Calculated properties

With rev-vdW-DF2//r2SCAN+rVV10, we obtain for the reaction O-H* + RuO4 → O-RuO3(OH)* on hydroxylated m-HfO2(-111) (2.3 terminal OH/nm², 2.3 bridging OH/nm²) (A = 1.31 nm² per cell) (remark: r2SCAN+rVV10 missed its lab check on barriers; a lower path may exist; the adsorbed and transition states count from slightly different forms of the surface; the reference surface relaxed to a lower form; the surface rearranged as it relaxed) an activation barrier (from the adsorbed state) of 1.12 eV.